| crystal | symmetry | case | functional | remark | result |
|---|---|---|---|---|---|
| amorphous Al2O3 with 7.2 OH per nm² | - | C atom (in a molecule with no bond to the surface; bonded to H, 2 C and Ru; one of 5 alike) of intact adsorbed (2,4-dimethylpentadienyl)(ethylcyclopentadienyl)ruthenium, coverage 0.90 per nm² | PBEsol ΔSCF on r²SCAN+rVV10 geometries | not checked against measurements; one small patch, and a learned potential made the glass; the surface is metastable, as it has a lower form | core-level C 1s binding-energy shift (relative to C bonded to H, 2 C and Ru in gaseous Ru(EtCp)(dmpd), a mean over 5 such atoms) -0.30 eV |
| α-cristobalite SiO2(101) surface with 4.9 single silanol groups per nm² | - | C atom (in C12H31GaN3; bonded to 3 H and C; C-C 1.53 Å; one of 5 alike) of reacted Ga(NEt2)3 (turned into C12H31GaN3 (with H from the slab, on O)), coverage 0.61 × 10¹⁴ cm⁻² | PBEsol ΔSCF on r²SCAN+rVV10 geometries | not checked against measurements; other products may be lower | core-level C 1s binding-energy shift (relative to C bonded to 3 H and C in gaseous Ga(NEt2)3) 0.22 eV |
| Ru(0001), with a quarter layer of O in hcp hollows (2×2) | - | C atom (bonded to 2 H and 2 C; one of 2 alike) of intact adsorbed BuPO3H2, coverage 0.57 per nm² | r²SCAN ΔSCF on r²SCAN+rVV10 geometries | not checked against measurements | core-level C 1s binding-energy shift (relative to C bonded to 2 H and 2 C in gaseous BuPO3H2, a mean over 2 such atoms, after adding the adsorbate-free surface's work function) -1.15 eV; initial-state part of the C 1s shift (relative to C bonded to 2 H and 2 C in gaseous BuPO3H2, a mean over 2 such atoms, after adding the adsorbate-free surface's work function) 0.40 eV; final-state (screening) part of the C 1s shift (relative to C bonded to 2 H and 2 C in gaseous BuPO3H2, a mean over 2 such atoms, after adding the adsorbate-free surface's work function) -1.55 eV |
| fluorine-passivated Si(100)-2×1 surface with a single F on every dimer atom | - | C atom (in C7H5CoO2; bonded to H, 2 C and Co; one of 5 alike) of reacted CoCp(CO)2 (inserted into a surface Si-Si bond), coverage 0.85 × 10¹⁴ cm⁻² | PBEsol ΔSCF on r²SCAN+rVV10 geometries | not checked against measurements; other products may be lower | core-level C 1s binding-energy shift (relative to C bonded to H, 2 C and Co in gaseous CoCp(CO)2) -0.48 eV |
| bare AlN(10-10) surface | - | C atom (bonded to 3 H and N; one of 6 alike) of adsorbed HfCp(NMe2)3 (with a ligand detached from its metal), coverage 0.59 × 10¹⁴ cm⁻² | r²SCAN ΔSCF on r²SCAN+rVV10 geometries | not checked against measurements; partly dissociated, with a bond stretched by over 18%; at best metastable, as a reacted form is lower | carbon 1s binding energy relative to that of C bonded to 3 H and one N in cyclopentadienyl tris(dimethylamino)hafnium vapour 0.06 eV; initial-state C 1s binding-energy shift vs. C bound to 3 H and N in gas-phase CpHf(NMe2)3 1.00 eV; relaxation contribution to the C 1s XPS chemical shift relative to carbon bonded to 3 H and one N in gas-phase tris(dimethylamido)cyclopentadienylhafnium -0.94 eV |
| bare Cu2O(111) surface | - | C atom (in C11H19O2; bonded to 3 H and C; one of 6 alike) of reacted 2,2,6,6-tetramethyl-3,5-heptanedione (enol) (split into C11H19O2 (on Cu) and H (on O)), coverage 0.81 × 10¹⁴ cm⁻² | PBEsol ΔSCF on r²SCAN+rVV10 geometries | not checked against measurements; another termination may be more stable; the surface is metastable, as it has a lower form; includes a rearrangement of the slab; other products may be lower | core-level C 1s binding-energy shift (relative to C bonded to 3 H and C in gaseous Hthd, a mean over 6 such atoms) -0.72 eV |
| 4H-SiC | - | pair made of an Al dopant on a Si site and F in an interstitial position (Al_Si–F_i), 4H polytype, charge 0, on the Si site with 4 C at 1.88 to 1.89 Å, atom: C with 1 F at 1.46 Å and 3 Si at 1.86 to 1.88 Å, 1.5 Å from the defect | PBEsol ΔSCF on r²SCAN geometries | such values missed their lab check | C 1s XPS chemical shift vs. the equivalent site in the defect-free crystal 1.97 eV; C 1s core-level shift with respect to the site-averaged pristine bulk value 2.00 eV |
| bare InAs(110) surface | - | C atom (in C2H5Zn; bonded to 3 H and C) of the adsorbed product of the step ZnEt2 → ZnEt* + Et*, coverage 0.64 × 10¹⁴ cm⁻² | PBEsol ΔSCF on r²SCAN+rVV10 geometries | not checked against measurements; the product may have lower forms | carbon 1s binding-energy shift relative to gas-phase Zn(C2H5)2 C bonded to 3 H and C -0.84 eV |
| hydroxylated wurtzite ZnO(10-10), with 3.0 terminal OH, 3.0 bridging OH and 3.0 H2O per nm² | - | C atom (in C2H5S; bonded to 3 H and C) of reacted EtSH (split into C2H5S (on Zn) and H2O (with OH from the slab, with no bond to the surface)), coverage 0.75 per nm² | PBEsol ΔSCF on r²SCAN+rVV10 geometries | not checked against measurements; other products may be lower | C 1s CLS (reference: C bonded to 3 H and C in gas-phase C2H5SH) -1.72 eV |
| pristine Mo(110) | - | C atom (bonded to H and 2 C, and to Mo of the surface; C-C 1.46 to 1.47 Å, C-surface Mo 2.45 Å) of intact adsorbed (benzene)(1,3-cyclohexadiene)ruthenium, coverage 0.89 × 10¹⁴ cm⁻² | RPBE ΔSCF on r²SCAN+rVV10 geometries | not checked against measurements; partly dissociated, with a bond stretched by over 18% | core-level C 1s binding-energy shift (relative to C bonded to H, 2 C and Ru in gaseous Ru(C6H6)(chd), a mean over 6 such atoms, after adding the adsorbate-free surface's work function) -1.35 eV |
| surface-fluorinated (-111)-oriented monoclinic HfO2 (fluorine areal density 18.3 nm⁻²) | - | C atom (bonded to 4 C) of intact adsorbed dicobalt hexacarbonyl tert-butylacetylene, coverage 0.76 × 10¹⁴ cm⁻² | r²SCAN ΔSCF on r²SCAN+rVV10 geometries | not checked against measurements; the surface is metastable, as it has a lower form; a bond of the surface opens; less sure, as electrons probably drifted into a level that the hole pulls down | core-level C 1s binding-energy shift (relative to C bonded to 4 C in gaseous CCTBA) 0.15 eV; final-state (screening) part of the C 1s shift (relative to C bonded to 4 C in gaseous CCTBA) -0.64 eV |
| amorphous InGaZnO4 with 6.9 OH per nm² | - | C atom (in C6H15O3Ti; bonded to 3 H and C; one of 4 alike) of the adsorbed product of the step O-Ti(OiPr)3* + H2O → O-Ti(OH)(OiPr)2* + iPrOH (earlier: Ti(OiPr)4 binds at O-H and loses OiPr as iPrOH), coverage 0.86 per nm² | HSE06 ΔSCF on r²SCAN+rVV10 geometries | not checked against measurements; one small patch, and a learned potential made the glass; the surface is metastable, as it has a lower form; the product may have lower forms | core-level C 1s binding-energy shift (relative to C bonded to 3 H and C in gaseous Ti(OiPr)4) -0.32 eV |
| bare Co(0001) | - | C atom (bonded to H, 2 C and Co; one of 5 alike) of intact adsorbed CoCp(CO)2, coverage 1.19 per nm² | RPBE ΔSCF on r²SCAN+rVV10 geometries | not checked against measurements | core-level C 1s binding-energy shift (relative to C bonded to H, 2 C and Co in gaseous CoCp(CO)2, after adding the adsorbate-free surface's work function) -1.58 eV |
| SiO2/4H-SiC(11-20) | - | C atom (bonded to 1 C at 1.56 Å and 3 Si at 1.92 to 1.95 Å; 1.7 Å from the defect's centre; 5.5 Å into the 4H-SiC from the interface) at a Si vacancy (charge +1; spin moment 1 μB; 6.8 Å into the 4H-SiC from the interface) in a stack | PBEsol ΔSCF on HSE06 geometries | atoms' shifts narrowly missed their lab check; one small model of the interface; the mean of any spin-split line; atoms move off their sites | C 1s binding energy minus its average over interior sites of the 4H-SiC without the defect 1.03 eV |
| bare, distorted (100) surface of cubic TaN | - | C atom (bonded to 3 H and N; one of 3 alike) of intact adsorbed NMe3, coverage 0.65 × 10¹⁴ cm⁻² | r²SCAN ΔSCF on r²SCAN+rVV10 geometries | not checked against measurements; the thin slab distorts; the surface is metastable, as it has a lower form; the slab is probably too thin, so it may be 0.4 eV off; the hole is probably overscreened in this small cell | core-level C 1s binding-energy shift (relative to C bonded to 3 H and N in gaseous NMe3, after adding the adsorbate-free surface's work function) -1.13 eV; final-state (screening) part of the C 1s shift (relative to C bonded to 3 H and N in gaseous NMe3, after adding the adsorbate-free surface's work function) -2.39 eV |
| h-BN | - | pair made of a C dopant on a B site and antisite N on the B sublattice (C_B–N_B), at the measured lattice, charge -1, atom: C with 3 N at 1.28 to 1.42 Å, part of the defect | HSE06 ΔSCF on r²SCAN geometries | such values missed their lab check | C 1s BE shift referenced to the carbon-on-nitrogen defect with charge -1 6.18 eV |
| monoclinic ZrO2(-111) hydroxylated to 4.5 bridged OH groups/nm² | - | C atom (bonded to 2 H, O and C) of intact adsorbed BuOH, coverage 0.75 × 10¹⁴ cm⁻² | HSE06 ΔSCF on r²SCAN+rVV10 geometries | not checked against measurements; a bond of the surface opens | core-level C 1s binding-energy shift (relative to C bonded to 2 H, O and C in gaseous BuOH) -0.97 eV |
| bare Ge(100), with buckled dimers (p(2×2)) | - | C atom (bonded to O and Co; one of 2 alike) of intact adsorbed CoCp(CO)2, coverage 0.78 per nm² | PBEsol ΔSCF on r²SCAN+rVV10 geometries | not checked against measurements; less sure, as electrons probably drifted into a level that the hole pulls down | core-level C 1s binding-energy shift (relative to C bonded to O and Co in gaseous CoCp(CO)2) -0.39 eV |
| bare β-Si3N4(0001) | - | C atom (in C3H8N; bonded to 3 H and N) of the adsorbed product of the step Hf(NEtMe)4 → Hf(NEtMe)3* + NEtMe*, coverage 0.67 per nm² | PBEsol ΔSCF on r²SCAN+rVV10 geometries | not checked against measurements; the surface is metastable, as it has a lower form; the product may have lower forms | core-level C 1s binding-energy shift relative to C bonded to 3 H and N in gaseous Hf(NEtMe)4, a mean over 4 such atoms -0.35 eV |
| pristine W(110) | - | C atom (bonded to H, 2 C and Ru; one of 4 alike) of intact adsorbed (2,4-dimethylpentadienyl)(ethylcyclopentadienyl)ruthenium, coverage 0.88 × 10¹⁴ cm⁻² | RPBE ΔSCF on r²SCAN+rVV10 geometries | not checked against measurements; partly dissociated, with a bond stretched by over 18%; a charge-transfer final state, so the main line may lie higher | core-level C 1s binding-energy shift (relative to C bonded to H, 2 C and Ru in gaseous Ru(EtCp)(dmpd), a mean over 4 such atoms, after adding the adsorbate-free surface's work function) -0.65 eV |
| pristine (010) facet of Pnma NiSi (smallest lattice constant b) | - | C atom (bonded to H, 2 C and Co, and to Ni of the surface) of intact adsorbed CoCp2, coverage 0.89 × 10¹⁴ cm⁻² | PBEsol ΔSCF on r²SCAN+rVV10 geometries | not checked against measurements; the thin slab distorts; the surface is metastable, as it has a lower form; partly dissociated, with a bond stretched by over 18%; a bond of the surface opens | E_B(C 1s) + Φ(adsorbate-free surface) − E_B(C 1s of C bonded to 4 H in gas-phase CH4) -1.36 eV |
| pristine Pt(111) | - | C atom (in C3H9Si; bonded to 3 H and Si; one of 3 alike) of reacted SiHMe3 (split into C3H9Si (on Pt) and H (on Pt)), coverage 0.94 × 10¹⁴ cm⁻² | r²SCAN ΔSCF on r²SCAN+rVV10 geometries | not checked against measurements; other products may be lower | core-level C 1s binding-energy shift (relative to C bonded to 3 H and Si in gaseous SiHMe3, after adding the adsorbate-free surface's work function) -1.16 eV; initial-state part of the C 1s shift (relative to C bonded to 3 H and Si in gaseous SiHMe3, after adding the adsorbate-free surface's work function) 0.88 eV; final-state (screening) part of the C 1s shift (relative to C bonded to 3 H and Si in gaseous SiHMe3, after adding the adsorbate-free surface's work function) -2.04 eV |
| bare Ta(110) | - | C atom (bonded to 3 H and C; one of 2 alike) of intact adsorbed acetylacetone (enol), coverage 0.81 per nm² | RPBE ΔSCF on r²SCAN+rVV10 geometries | not checked against measurements | core-level C 1s binding-energy shift (relative to C bonded to 3 H and C in gaseous Hacac, a mean over 2 such atoms, after adding the adsorbate-free surface's work function) -1.30 eV |
| (2×1)-reconstructed Si0.5Ge0.5(100) with each dimer atom capped by a single Cl | - | C atom (in C2H4; bonded to 2 H and C, and to Ge of the surface) of reacted C2H4 (inserted into a surface Ge-Si bond), coverage 0.82 × 10¹⁴ cm⁻² | PBEsol ΔSCF on r²SCAN+rVV10 geometries | not checked against measurements; one random arrangement of the alloy; other products may be lower | C 1s core-electron binding energy shift (ΔCEBE) relative to C bound to 2 H and C in an isolated C2H4 molecule -1.21 eV |
| bare GaN(10-10) surface | - | C atom (in C3H7O; bonded to 3 H and C; C-C 1.52 Å) of reacted iPrOH (split into C3H7O (on Ga) and H (on N)), coverage 1.01 × 10¹⁴ cm⁻² | PBEsol ΔSCF on r²SCAN+rVV10 geometries | not checked against measurements; other products may be lower | C 1s core-level shift (CLS) relative to C bonded to 3 H and C in gas-phase iPrOH, averaged over 2 such atoms -1.35 eV |
| bare C54-TiSi2(001) | - | C atom (bonded to O and Mo, and to Ti of the surface) of intact adsorbed Mo(CO)6, coverage 0.64 per nm² | PBEsol ΔSCF on r²SCAN+rVV10 geometries | not checked against measurements; the thin slab distorts; the surface is metastable, as it has a lower form; at best metastable, as a reacted form is lower | C 1s core-level shift (work function of the adsorbate-free surface added) with respect to C bound to O and Mo in gaseous molybdenum hexacarbonyl -3.88 eV |
| pristine Cu(111) | - | C atom (bonded to O and Ru, and to Cu of the surface; one of 2 alike) of intact adsorbed RuCpEt(CO)2, coverage 1.14 × 10¹⁴ cm⁻² | PBEsol ΔSCF on r²SCAN+rVV10 geometries | not checked against measurements | core-level C 1s binding-energy shift (relative to C bonded to O and Ru in gaseous RuCpEt(CO)2, after adding the adsorbate-free surface's work function) -1.70 eV |
| GaAs(100)-(2×2), ending in As dimers with one H each | - | C atom (in C5H16NSi, which has no bond to the surface; bonded to 3 H and N; one of 2 alike) of reacted SiMe3(NMe2) (turned into C5H16NSi (with H from the slab, with no bond to the surface)), coverage 0.78 per nm² | PBEsol ΔSCF on r²SCAN+rVV10 geometries | not checked against measurements; other products may be lower | C 1s core-level shift relative to C bonded to 3 H and one N in gas-phase SiMe3(NMe2) 0.46 eV |
| gaseous isobutene | - | C atom (bonded to 2 H and C), molecule in isolation | all-electron r²SCAN ΔSCF on r²SCAN+rVV10 geometries | - | C 1s BE shift from C with 4 bonded H neighbors in CH4 vapor -1.09 eV |
| zinc-blende InP | F-43m | pair made of a C dopant on a P site and a missing P atom (C_P–v_P), charge +2, atom: C with 4 In at 2.17 to 2.27 Å, part of the defect | HSE06 ΔSCF on r²SCAN geometries | such values missed their lab check; one k-point can split like atoms by about 0.3 eV | C 1s BE shift referenced to the carbon-on-phosphorus defect with charge -1 0.85 eV |
| (2×1)-reconstructed bare diamond(100) surface with unbuckled dimers | - | C atom (in CH3; bonded to 3 H, and to C of the surface) of reacted SiMe3Cl (split into C2H6ClSi (on C) and CH3 (on C)), coverage 0.99 × 10¹⁴ cm⁻² | r²SCAN ΔSCF on r²SCAN+rVV10 geometries | not checked against measurements; other products may be lower | C 1s core-electron binding energy shift (ΔCEBE) from the C site with 3 H and one Si as bonded neighbours in an isolated SiMe3Cl molecule -0.32 eV; initial-state effect on the C 1s CLBE shift, referenced to C bonded to 3 H and Si in SiMe3Cl vapor 1.25 eV; screening part of the carbon 1s chemical shift, ref. C bound to 3 H and Si in gaseous TMCS -1.57 eV |
| clean (0001) surface of hexagonal La2O3 | - | C atom (bonded to 3 H and O) of intact adsorbed MeOH, coverage 0.83 × 10¹⁴ cm⁻² | HSE06 ΔSCF on r²SCAN+rVV10 geometries | not checked against measurements; at best metastable, as a reacted form is lower; a little less sure, as it converged slowly | C 1s ΔBE vs. C bonded to 3 H and O in MeOH gas -1.32 eV |